First-principles data

Within r²SCAN+rVV10, PdI₂Br [No. 12] is found to have a density ρ of 6.17 g cm⁻³, a decomposition energy (negative if stable) of 15 meV/atom and an atomization energy per atom of 2.46 eV/atom.
CrB₂O₃F₂ [No. 12] was studied in r²SCAN+rVV10, where its density ρ equals 3.48 g cm⁻³, its decomposition energy (negative if stable) equals 68 meV/atom and its atomization energy per atom equals 5.94 eV/atom.
K2CuCl3 [Pnma] was studied in r²SCAN+rVV10, where its calculated band gap equals 2.61 eV.
FeAsO4 [P3121] was studied in DFT (r2SCAN), where its calculated lowest direct bandgap equals 2.56 eV.